{"formula": "NaZn(CO₃)(OH)", "sg": "Pc", "xc": "r2SCAN", "magnetic moment [μB/atom]": 0.00}
{"formula": "YbSi₂ (ytterbium disilicide)", "sg": "I4₁/amd", "xc": "r²SCAN+rVV10", "magnetic moment [μB/atom]": 0.00}
{"formula": "HoRh2Ge2", "sg": "I4/mmm", "xc": "r2SCAN", "remark": "4f moments left out", "magnetic moment [μB/atom]": 0.00}
{"formula": "Rb₂SiS₃", "sg": "C2/m", "xc": "r²SCAN+rVV10", "magnetic moment [μB/atom]": 0.00}